Simulation summary

tetragonal Hf5Co4Ru (P4/mmm, #123); r²SCAN; mean Hf Bader volume: 13.9 Å3; mean Co Bader volume: 17.8 Å3; mean Ru Bader volume: 21.0 Å3
K3SnIrCl8 (Pmn21); r2SCAN + SOC; spin splitting of the valence band: 4 meV; linear-in-k valence-band spin-splitting parameter: 0.06 eV Å; spin-orbit-induced spin splitting in the conduction band: 6 meV; coefficient α of the linear-in-k spin splitting in the conduction band: 0.10 eV Å
orthorhombic Sr2Al3Ge (Pmm2, #25); r²SCAN; minimum aluminum–germanium bond distance d_min: 2.51 Å; shortest Al–Al bond length: 2.54 Å; minimum strontium–aluminum bond distance d_min: 3.48 Å; minimum strontium–germanium bond distance d_min: 3.49 Å
monoclinic C3H5CuIN3S (P21/c, #14); r2SCAN+rVV10 shifted to the HSE06 gap; refractive index along the b axis at 589 nm: 1.85; refractive index for 589 nm light polarised at an angle of 7° to the a-axis: 1.90; refractive index at 589 nm for light polarized nearly perpendicular to the ab plane: 2.12